Computed values

Pd3Pt5 (P4/mmm, no. 123); DFT (r2SCAN); ħω_p 6.95 eV; √⟨v_F²⟩ 4.17 ×10⁵ m/s; λ × ρ_0 5.21 ×10⁻¹⁶ Ω m²; min. plasma freq. 6.57 eV; highest plasma frequency ω_p in any direction 7.13 eV; ρλ product along the best axis 4.90 ×10⁻¹⁶ Ω m²
Sc3Pt7Si4 (C2/m, no. 12); DFT (r2SCAN); ħω_p 2.92 eV; √⟨v_F²⟩ 3.56 ×10⁵ m/s; λ × ρ_0 21.8 ×10⁻¹⁶ Ω m²; min. plasma freq. 2.24 eV; highest plasma frequency ω_p in any direction 3.22 eV; ρλ product along the best axis 17.3 ×10⁻¹⁶ Ω m²
SrY3Se4 (Cmmm, no. 65); r2SCAN+rVV10; ħω_p 4.73 eV; √⟨v_F²⟩ 7.16 ×10⁵ m/s; λ × ρ_0 16.6 ×10⁻¹⁶ Ω m²; min. plasma freq. 4.59 eV; highest plasma frequency ω_p in any direction 4.95 eV; ρλ product along the best axis 15.4 ×10⁻¹⁶ Ω m²
Sc2Rh5ZnGe2 (P4/mbm); DFT (r2SCAN); ħω_p 2.78 eV; √⟨v_F²⟩ 4.91 ×10⁵ m/s; λ × ρ_0 32.5 ×10⁻¹⁶ Ω m²; min. plasma freq. 1.75 eV; highest plasma frequency ω_p in any direction 4.13 eV; ρλ product along the best axis 15.2 ×10⁻¹⁶ Ω m²
Ag2ZnSbS4 (I-4, no. 82); DFT (r2SCAN); ħω_p 1.03 eV; √⟨v_F²⟩ 1.75 ×10⁵ m/s; λ × ρ_0 95.0 ×10⁻¹⁶ Ω m²; min. plasma freq. 0.86 eV; highest plasma frequency ω_p in any direction 1.11 eV; ρλ product along the best axis 82.1 ×10⁻¹⁶ Ω m²
La5Se6 (C2/m, no. 12); r2SCAN+rVV10; ħω_p 3.41 eV; √⟨v_F²⟩ 5.32 ×10⁵ m/s; λ × ρ_0 23.2 ×10⁻¹⁶ Ω m²; min. plasma freq. 3.10 eV; highest plasma frequency ω_p in any direction 3.70 eV; ρλ product along the best axis 19.8 ×10⁻¹⁶ Ω m²
Ba2Pd3Sn4Bi (P-4m2, no. 115); DFT (r2SCAN); ħω_p 3.55 eV; √⟨v_F²⟩ 5.20 ×10⁵ m/s; λ × ρ_0 22.3 ×10⁻¹⁶ Ω m²; min. plasma freq. 2.34 eV; highest plasma frequency ω_p in any direction 4.02 eV; ρλ product along the best axis 18.2 ×10⁻¹⁶ Ω m²
ordered Hf0.5Zr0.5VAs (I4mm, no. 107); DFT (r2SCAN); ħω_p 3.44 eV; √⟨v_F²⟩ 3.78 ×10⁵ m/s; λ × ρ_0 17.2 ×10⁻¹⁶ Ω m²; min. plasma freq. 3.02 eV; highest plasma frequency ω_p in any direction 3.63 eV; ρλ product along the best axis 15.4 ×10⁻¹⁶ Ω m²
Mg3TcN4 (Pmn2_1, no. 31); DFT (r2SCAN); ħω_p 0.48 eV; √⟨v_F²⟩ 0.65 ×10⁵ m/s; λ × ρ_0 161 ×10⁻¹⁶ Ω m²; min. plasma freq. 0.31 eV; highest plasma frequency ω_p in any direction 0.62 eV; ρλ product along the best axis 96.9 ×10⁻¹⁶ Ω m²
FeCo6Al5 (Cmmm, no. 65); DFT (r2SCAN); ħω_p 3.52 eV; √⟨v_F²⟩ 4.21 ×10⁵ m/s; λ × ρ_0 17.5 ×10⁻¹⁶ Ω m²; min. plasma freq. 1.57 eV; highest plasma frequency ω_p in any direction 4.31 eV; ρλ product along the best axis 11.9 ×10⁻¹⁶ Ω m²
HfRh6Ge3P (P-6m2, no. 187); DFT (r2SCAN); ħω_p 3.05 eV; √⟨v_F²⟩ 3.31 ×10⁵ m/s; λ × ρ_0 18.9 ×10⁻¹⁶ Ω m²; min. plasma freq. 2.92 eV; highest plasma frequency ω_p in any direction 3.11 eV; ρλ product along the best axis 17.8 ×10⁻¹⁶ Ω m²
YScMg2Au4 (R-3m, no. 166); DFT (r2SCAN); ħω_p 5.73 eV; √⟨v_F²⟩ 7.27 ×10⁵ m/s; λ × ρ_0 11.6 ×10⁻¹⁶ Ω m²; min. plasma freq. 5.46 eV; highest plasma frequency ω_p in any direction 5.87 eV; ρλ product along the best axis 11.0 ×10⁻¹⁶ Ω m²
Cr2Pt9Ga (P4/mmm, no. 123); DFT (r2SCAN); ħω_p 4.24 eV; √⟨v_F²⟩ 3.13 ×10⁵ m/s; λ × ρ_0 9.81 ×10⁻¹⁶ Ω m²; min. plasma freq. 3.30 eV; highest plasma frequency ω_p in any direction 4.64 eV; ρλ product along the best axis 8.23 ×10⁻¹⁶ Ω m²
Ca3Bi2Sb (P6_3/mcm, no. 193); r2SCAN+rVV10; ħω_p 4.70 eV; √⟨v_F²⟩ 10.4 ×10⁵ m/s; λ × ρ_0 27.3 ×10⁻¹⁶ Ω m²; min. plasma freq. 1.52 eV; highest plasma frequency ω_p in any direction 7.85 eV; ρλ product along the best axis 11.2 ×10⁻¹⁶ Ω m²
Sr2CuZn5 (Cmcm, no. 63); DFT (r2SCAN); ħω_p 3.66 eV; √⟨v_F²⟩ 4.71 ×10⁵ m/s; λ × ρ_0 19.0 ×10⁻¹⁶ Ω m²; min. plasma freq. 3.10 eV; highest plasma frequency ω_p in any direction 3.92 eV; ρλ product along the best axis 16.7 ×10⁻¹⁶ Ω m²
V4MnAl (C2/m); DFT (r2SCAN); ħω_p 2.16 eV; √⟨v_F²⟩ 1.73 ×10⁵ m/s; λ × ρ_0 20.0 ×10⁻¹⁶ Ω m²; min. plasma freq. 1.75 eV; highest plasma frequency ω_p in any direction 2.62 eV; ρλ product along the best axis 14.5 ×10⁻¹⁶ Ω m²
La4YSe5 (I4/m, no. 87); r2SCAN+rVV10; ħω_p 4.75 eV; √⟨v_F²⟩ 6.15 ×10⁵ m/s; λ × ρ_0 14.6 ×10⁻¹⁶ Ω m²; min. plasma freq. 4.62 eV; highest plasma frequency ω_p in any direction 5.01 eV; ρλ product along the best axis 13.3 ×10⁻¹⁶ Ω m²
La2Cu15Ag2 (R-3m); DFT (r2SCAN); ħω_p 3.60 eV; √⟨v_F²⟩ 3.67 ×10⁵ m/s; λ × ρ_0 15.6 ×10⁻¹⁶ Ω m²; min. plasma freq. 3.18 eV; highest plasma frequency ω_p in any direction 4.32 eV; ρλ product along the best axis 11.4 ×10⁻¹⁶ Ω m²
B2 HfOs; DFT (r2SCAN); ħω_p 4.03 eV; √⟨v_F²⟩ 9.11 ×10⁵ m/s; λ × ρ_0 27.8 ×10⁻¹⁶ Ω m²
Y5Pd2Sb (I4/mcm); DFT (r2SCAN); ħω_p 1.89 eV; √⟨v_F²⟩ 2.42 ×10⁵ m/s; λ × ρ_0 35.7 ×10⁻¹⁶ Ω m²; min. plasma freq. 1.83 eV; highest plasma frequency ω_p in any direction 2.00 eV; ρλ product along the best axis 33.2 ×10⁻¹⁶ Ω m²
Y3Au3Zn8 (C2/m); DFT (r2SCAN); ħω_p 3.70 eV; √⟨v_F²⟩ 4.55 ×10⁵ m/s; λ × ρ_0 18.8 ×10⁻¹⁶ Ω m²; min. plasma freq. 2.79 eV; highest plasma frequency ω_p in any direction 4.62 eV; ρλ product along the best axis 12.7 ×10⁻¹⁶ Ω m²
MgGa5 (Cm, no. 8); DFT (r2SCAN); ħω_p 8.70 eV; √⟨v_F²⟩ 12.2 ×10⁵ m/s; λ × ρ_0 8.49 ×10⁻¹⁶ Ω m²; min. plasma freq. 8.45 eV; highest plasma frequency ω_p in any direction 8.85 eV; ρλ product along the best axis 8.33 ×10⁻¹⁶ Ω m²
La6ZnGa (I4/mmm); DFT (r2SCAN); ħω_p 2.85 eV; √⟨v_F²⟩ 3.81 ×10⁵ m/s; λ × ρ_0 24.9 ×10⁻¹⁶ Ω m²; min. plasma freq. 1.43 eV; highest plasma frequency ω_p in any direction 3.33 eV; ρλ product along the best axis 18.6 ×10⁻¹⁶ Ω m²
BaFeSi3 (I4mm, no. 107); DFT (r2SCAN); ħω_p 4.04 eV; √⟨v_F²⟩ 4.77 ×10⁵ m/s; λ × ρ_0 16.7 ×10⁻¹⁶ Ω m²; min. plasma freq. 2.91 eV; highest plasma frequency ω_p in any direction 4.50 eV; ρλ product along the best axis 13.9 ×10⁻¹⁶ Ω m²